rutile GeO2 in P42/mnm, Cu on Ge's site, charge -2, spin 1/2, about C2h symmetry, nucleus: Ge with 6 O at 1.79 to 1.93 Å, 3.44 Å from the atom with the most spin, mean of 4 alike by PBEsol on HSE06 geometries => e²qQ/h of ⁷³Ge 35.3 MHz, spin-up minus spin-down electron count in the atom's Voronoi cell -0.003 electrons